Computed values

At the RPBE level, molybdenum substituting for aluminum at the Σ3 (112)[11̄0] symmetric tilt grain boundary in L1_2 Al₃Sc (areal solute density 1/1.64 nm⁻²) (remark: not checked against measurements; the cut leaves faces that lie above the crystal's plain ones) shows a Rice-Wang change in work of separation per solute atom, solute at its most stable site on either fracture surface (negative if embrittling) of 0.37 eV.

According to r2SCAN, interstitial F at the Σ11 (113)[1-10] symmetric tilt grain boundary in fluorite NiSi2 (one solute atom per 0.72 nm²) (remark: not checked against measurements; the cut leaves faces that lie above the crystal's plain ones) has a Rice-Wang change in work of separation per solute atom, solute left in its as-cleaved position (negative if embrittling) of -0.93 eV and a change in the Griffith work of interfacial separation due to the solute (solute left at the site where cleavage finds it) of -0.21 J m⁻².

According to PBEsol, Cl-for-Si substitution at the Si-terminated NiSi₂(111)/Ta-terminated TaN(0001) (WC-type) CSL interface (solute coverage 1 atom per 0.88 nm², 7:12 coincidence cell, 10.9° rotation, TaN strained -1% and -1%) (remark: the same calculation in r2SCAN missed its lab check; an idealized interface, with no sites tried inside the TaN; the conductor would break within itself first) has an effect of solute on work of separation, per solute atom, Rice-Wang (positive = cohesion-enhancing, negative = embrittling), TaN-side fracture surface carrying the solute of -4.04 eV.

At the RPBE level, Si at the Ir/TaN coincidence phase boundary, (111) plane of Ir against the N-terminated (0001) plane of WC-type TaN (solute coverage 1 atom per 1.02 nm², 16:13 coincidence cell, 13.9° rotation, TaN strained 2.7% and 2.7%) (remark: the same calculation in r2SCAN missed its lab check; an idealized interface, with no sites tried inside the TaN; the fracture surfaces are metastable) shows an effect of solute on work of separation, per solute atom, Rice-Wang (positive = cohesion-enhancing, negative = embrittling), Ir-side fracture surface carrying the solute of 0.16 eV.

At the RPBE level, silver at the coincidence interface joining Ru(0001) to bcc Ta(110) (1 solute per 0.76 nm², 6:5 surface unit cell match, twist angle 19.5°, Ta strain 0.2% and -1.8%) (remark: the same calculation in r2SCAN missed its lab check; an idealized interface, with no sites tried inside the Ta; the conductor would break within itself first) shows an effect of solute on work of separation, per solute atom, Rice-Wang (positive = cohesion-enhancing, negative = embrittling), Ru-side fracture surface carrying the solute of -1.48 eV.

At the RPBE level, Be segregated at the Σ9 (114)[11̄0] symmetric tilt grain boundary in bcc Mo (areal solute density 1/0.84 nm⁻²) (remark: only its sign in r2SCAN was checked against measurements) shows a Rice-Wang change in work of separation per solute atom, solute at its most stable site on either fracture surface (negative if embrittling) of -0.25 eV.

According to r2SCAN, Ti substituting for Si at the coincidence interface of Si-terminated CoSi2(111) with Ti(0001) (1 solute per 0.86 nm², 7:12 surface unit cell match, twist angle 10.9°, Ti strain -2.2% and -2.2%) (remark: this method missed its lab check; an idealized interface, with no sites tried inside the Ti; the partner has distorted; the fracture surfaces are metastable; the host has moments that may be an artifact; the interface was relaxed in a higher electronic state; the conductor would break within itself first) has an effect of solute on work of separation, per solute atom, Rice-Wang (positive = cohesion-enhancing, negative = embrittling), CoSi₂-side fracture surface carrying the solute of 0.18 eV and a change in interfacial work of separation ΔW_sep per area, solute on the CoSi₂ side after fracture of 0.03 J m⁻².

At the PBEsol level, Ta at the coincidence interface of Cu(111) with Ta-terminated trigonal Ta2N(0001) (one solute atom per 0.72 nm², matched at 13:9 surface cells, rotated by 13.9°, Ta2N strained by -1.2% and -1.2%) (remark: the same calculation in r2SCAN missed its lab check; an idealized interface, with no sites tried inside the Ta2N; the conductor would break within itself first) shows an effect of solute on work of separation, per solute atom, Rice-Wang (positive = cohesion-enhancing, negative = embrittling), Cu-side fracture surface carrying the solute of 0.35 eV.

According to RPBE, P_Sc at the CSL interface between Al₃Sc(111) and 3C-SiC(111) with Si termination of the 3C-SiC (solute coverage 1 atom per 1.16 nm², 4:13 coincidence cell, 13.9° rotation, SiC strained 4.1% and 4.1%) (remark: the same calculation in r2SCAN missed its lab check; an idealized interface, with no sites tried inside the SiC; the conductor would break within itself first; includes a transfer of charge that parted faces wouldn't have) has an effect of solute on work of separation, per solute atom, Rice-Wang (positive = cohesion-enhancing, negative = embrittling), SiC-side fracture surface carrying the solute of -0.28 eV.

According to PBEsol, cobalt at the coherent heterophase boundary joining the (111) plane of iridium to the (0001) plane of ruthenium (1 solute per 0.77 nm², 1:1 surface unit cell match, twist angle 0°, Ru strain 0.5% and 0.5%) (remark: the same calculation in r2SCAN missed its lab check; an idealized interface, with no sites tried inside the Ru; the conductor would break within itself first) has an effect of solute on work of separation, per solute atom, Rice-Wang (positive = cohesion-enhancing, negative = embrittling), Ir-side fracture surface carrying the solute of -0.18 eV.

At the PBEsol level, the fcc Cu Σ27(115)[11̄0] symmetric tilt grain boundary with a solute Si atom (areal solute density 1/1.00 nm⁻²) (remark: only its sign in r2SCAN was checked against measurements) shows a Rice-Wang change in work of separation per solute atom, solute at its most stable site on either fracture surface (negative if embrittling) of -0.22 eV.

According to r2SCAN, substitutional P on Al sites at the RuAl(110)/O-terminated α-quartz SiO₂(0001) coincidence interface (solute coverage 1 atom per 1.26 nm², 10:6 coincidence cell, 0° rotation, SiO₂ strained 1.1% and -1%) (remark: this method missed its lab check; an idealized interface, with no sites tried inside the SiO2; the partner has distorted; may not be fully relaxed; the host has moments that may be an artifact; the interface was relaxed in a higher electronic state; the conductor would break within itself first; the fracture surfaces are metastable; the bare oxygen-rich face may have a lower form) has an effect of solute on work of separation, per solute atom, Rice-Wang (positive = cohesion-enhancing, negative = embrittling), RuAl-side fracture surface carrying the solute of -0.16 eV and a change in interfacial work of separation ΔW_sep per area, solute on the RuAl side after fracture of -0.02 J m⁻².

At the PBEsol level, Mn substituting for Co at the coincidence interface of Si-terminated CoSi2(111) with Ta-terminated WC-type TaN(0001) (one solute atom per 0.86 nm², matched at 7:12 surface cells, rotated by 10.9°, TaN strained by -2.2% and -2.2%) (remark: the same calculation in r2SCAN missed its lab check; an idealized interface, with no sites tried inside the TaN; the conductor would break within itself first) shows an effect of solute on work of separation, per solute atom, Rice-Wang (positive = cohesion-enhancing, negative = embrittling), CoSi₂-side fracture surface carrying the solute of 0.66 eV.

At the RPBE level, N segregated at the Σ9 (114)[11̄0] symmetric tilt grain boundary in bcc W (areal solute density 1/0.85 nm⁻²) (remark: only its sign in r2SCAN was checked against measurements) shows a Rice-Wang change in work of separation per solute atom, solute at its most stable site on either fracture surface (negative if embrittling) of -1.37 eV.

At the r2SCAN level, S substituting for Mo at the coincidence interface of tetragonal MoSi2(110) with N-terminated WC-type TaN(0001) (one solute atom per 0.71 nm², matched at 4:9 surface cells, rotated by 0.1°, TaN strained by 2.8% and 2.5%) (remark: this method missed its lab check; an idealized interface, with no sites tried inside the TaN; the fracture surfaces are metastable; the host has moments that may be an artifact) shows an effect of solute on work of separation, per solute atom, Rice-Wang (positive = cohesion-enhancing, negative = embrittling), MoSi₂-side fracture surface carrying the solute of -3.14 eV and a change in interfacial work of separation ΔW_sep per area, solute on the MoSi₂ side after fracture of -0.71 J m⁻².

At the PBEsol level, F interstitial at the coincidence-site interface between NiSi₂(111) (Si-terminated) and TiN(111) (N-terminated) (solute coverage 1 atom per 0.88 nm², 7:12 coincidence cell, 10.9° rotation, TiN strained -2.8% and -2.8%) (remark: the same calculation in r2SCAN missed its lab check; an idealized interface, with no sites tried inside the TiN; the fracture surfaces are metastable; the conductor would break within itself first) shows an effect of solute on work of separation, per solute atom, Rice-Wang (positive = cohesion-enhancing, negative = embrittling), NiSi₂-side fracture surface carrying the solute of -2.02 eV.

According to PBEsol, sulfur segregated at the Ru(0001)∥Si-terminated 3C-SiC(111) coincidence interface (solute coverage 1 atom per 0.76 nm², 4:3 coincidence cell, 30° rotation, SiC strained 1.4% and 1.4%) (remark: the same calculation in r2SCAN missed its lab check; an idealized interface, with no sites tried inside the SiC; includes a transfer of charge that parted faces wouldn't have) has an effect of solute on work of separation, per solute atom, Rice-Wang (positive = cohesion-enhancing, negative = embrittling), SiC-side fracture surface carrying the solute of -3.42 eV.

According to r2SCAN, carbon at the [11̄0] tilt Σ3 (112) symmetric coincidence-site-lattice grain boundary in BCC Ta (areal solute density 1/0.80 nm⁻²) (remark: only its sign was checked against measurements; the host has moments that may be an artifact) has a Rice-Wang change in work of separation per solute atom, solute at its most stable site on either fracture surface (negative if embrittling) of 0.34 eV and a ΔW_sep (solute at its lowest-energy fracture-surface site) of 0.07 J m⁻².

According to RPBE, Zr at the Σ7 (321)[-111] symmetric tilt grain boundary in fcc Rh (one solute atom per 0.81 nm²) (remark: only its sign in r2SCAN was checked against measurements) has a Rice-Wang change in work of separation per solute atom, solute at its most stable site on either fracture surface (negative if embrittling) of 0.01 eV.

According to r2SCAN, Ta solute atom at a CSL interface of Mo(110) and Ti(0001) (1 solute per 1.05 nm², 15:14 surface unit cell match, twist angle 0.4°, Ti strain 1.4% and -0.6%) (remark: this method missed its lab check; an idealized interface, with no sites tried inside the Ti; the partner has distorted; the host has moments that may be an artifact) has an effect of solute on work of separation, per solute atom, Rice-Wang (positive = cohesion-enhancing, negative = embrittling), Ti-side fracture surface carrying the solute of 2.51 eV and a ΔW_sep (solute on the Ti fracture surface) of 0.38 J m⁻².

At the r2SCAN level, Ta substituting for Si at the (112)[1-10] symmetric tilt grain boundary in C11b WSi2 (one solute atom per 0.82 nm²) (remark: not checked against measurements) shows a Rice-Wang change in work of separation per solute atom, solute left in its as-cleaved position (negative if embrittling) of 0.52 eV, a change in the Griffith work of interfacial separation due to the solute (solute left at the site where cleavage finds it) of 0.10 J m⁻² and a solute segregation energy to the free surface of WSi₂, substitutional bulk reference, no migration to another surface site after cleavage (negative favours segregation) of -1.87 eV.

At the PBEsol level, Ru substituting for Ti at the coincidence interface of C54 TiSi2(001) with Ru(0001) (interfacial solute concentration 1 atom per 0.79 nm², surface meshes matched 1:3, azimuthal rotation 29.9°, epitaxial strains in Ru of 2% and 1.4%, Miller indices for a < b < c) (remark: the same calculation in r2SCAN missed its lab check; an idealized interface, with no sites tried inside the Ru; the conductor would break within itself first) shows an effect of solute on work of separation, per solute atom, Rice-Wang (positive = cohesion-enhancing, negative = embrittling), TiSi₂-side fracture surface carrying the solute of -0.27 eV.

According to PBEsol, Ta substituting for Ti at the coincidence interface of C54 TiSi₂(001) with Si-terminated 3C-SiC(111) (1 solute atom/0.59 nm², supercell matching 3:7 surface cells, rotation θ = 10.7°, ε(SiC) = 1.6%, 1%, with a < b < c) (remark: the same calculation in r2SCAN missed its lab check; an idealized interface, with no sites tried inside the SiC) has an effect of solute on work of separation, per solute atom, Rice-Wang (positive = cohesion-enhancing, negative = embrittling), TiSi₂-side fracture surface carrying the solute of 0.01 eV.

At the r2SCAN level, Mg substituting for Ru at the coincidence interface of RuAl(110) with Ti-terminated TiN(111) (one solute atom per 1.64 nm², matched at 13:21 surface cells, rotated by 11.3°, TiN strained by 1.7% and -1.2%) (remark: this method missed its lab check; an idealized interface, with no sites tried inside the TiN; the conductor would break within itself first) shows an effect of solute on work of separation, per solute atom, Rice-Wang (positive = cohesion-enhancing, negative = embrittling), RuAl-side fracture surface carrying the solute of -1.52 eV and a change in interfacial work of separation ΔW_sep per area, solute on the RuAl side after fracture of -0.15 J m⁻².

At the PBEsol level, Ru solute atom at a CSL interface of Ir(111) and Ti(0001) (1 solute per 1.02 nm², 16:13 surface unit cell match, twist angle 13.9°, Ti strain 2.7% and 2.7%) (remark: the same calculation in r2SCAN missed its lab check; an idealized interface, with no sites tried inside the Ti; the interface's composition is only metastable; a lower structure may exist; the conductor would break within itself first) shows an effect of solute on work of separation, per solute atom, Rice-Wang (positive = cohesion-enhancing, negative = embrittling), Ti-side fracture surface carrying the solute of -0.11 eV.

According to RPBE, MnP-type NiSi with W substituted on Si sites at the (101) twin boundary (areal solute density 1/1.01 nm⁻²) (remark: not checked against measurements; the fracture surfaces are metastable; may depend strongly on the coverage) has a Rice-Wang change in work of separation per solute atom, solute at its most stable site on either fracture surface (negative if embrittling) of 0.11 eV.

According to PBEsol, RuAl (CsCl prototype), Σ3 (111)[11̄0] symmetric tilt grain boundary, Ag on Al site (areal solute density 1/0.62 nm⁻²) (remark: not checked against measurements; the fracture surfaces are metastable) has a Rice-Wang change in work of separation per solute atom, solute at its most stable site on either fracture surface (negative if embrittling) of -0.75 eV.

According to RPBE, interstitial O at the coincidence interface of Si-terminated NiSi2(111) with O-terminated α-quartz SiO2(0001) (solute coverage 1 atom per 0.88 nm², 7:4 coincidence cell, 19.1° rotation, SiO₂ strained 2.4% and 2.4%) (remark: the same calculation in r2SCAN missed its lab check; an idealized interface, with no sites tried inside the SiO2; the partner has distorted; may depend strongly on the coverage; the conductor would break within itself first; the bare oxygen-rich face may have a lower form) has an effect of solute on work of separation, per solute atom, Rice-Wang (positive = cohesion-enhancing, negative = embrittling), NiSi₂-side fracture surface carrying the solute of 0.75 eV.

According to PBEsol, the C interstitial at the coincidence-lattice interface between Al₃Sc(111) and N-terminated TiN(111) (solute coverage 1 atom per 0.87 nm², 1:4 coincidence cell, 0° rotation, TiN strained -3.4% and -3.4%) (remark: the same calculation in r2SCAN missed its lab check; an idealized interface, with no sites tried inside the TiN; the conductor would break within itself first) has an effect of solute on work of separation, per solute atom, Rice-Wang (positive = cohesion-enhancing, negative = embrittling), TiN-side fracture surface carrying the solute of -1.69 eV.

According to RPBE, θ-CuAl₂(001) (Al-terminated)/WC-type TaN(0001) (N-terminated) CSL interface with Ru in place of Cu (solute coverage 1 atom per 1.08 nm², 3:15 coincidence cell, 15° rotation, TaN strained 0.1% and -3.7%) (remark: the same calculation in r2SCAN missed its lab check; an idealized interface, with no sites tried inside the TaN; the fracture surfaces are metastable; the conductor would break within itself first) has an effect of solute on work of separation, per solute atom, Rice-Wang (positive = cohesion-enhancing, negative = embrittling), CuAl₂-side fracture surface carrying the solute of -0.25 eV.

At the PBEsol level, Al substituting for Mo at the coincidence interface of tetragonal MoSi2(110) with O-terminated α-quartz SiO2(0001) (one solute atom per 1.59 nm², matched at 9:7 surface cells, rotated by 19°, SiO2 strained by 4.4% and 4%) (remark: the same calculation in r2SCAN missed its lab check; an idealized interface, with no sites tried inside the SiO2; the partner has distorted; the conductor would break within itself first; the fracture surfaces are metastable; the bare oxygen-rich face may have a lower form) shows an effect of solute on work of separation, per solute atom, Rice-Wang (positive = cohesion-enhancing, negative = embrittling), MoSi₂-side fracture surface carrying the solute of -0.58 eV.